Simulation summary

compound  symmetry  functional  B<sub>0</sub> [GPa]
tetragonal Ru<sub>4</sub>NbTi<sub>3</sub>  P4/mmm, tetragonal  PET-OMat-S (machine-learned potential)  212
Ga2AlAsSe2S  Cm  PET-OMAD-S (machine-learned potential)  36
tetragonal Zn<sub>3</sub>AuZr<sub>4</sub>  P4/mmm, tetragonal  GGA-PBEsol  124
cubic Cu<sub>4</sub>PtAg  F-43m, cubic  PET-OMAD-S (machine-learned potential)  169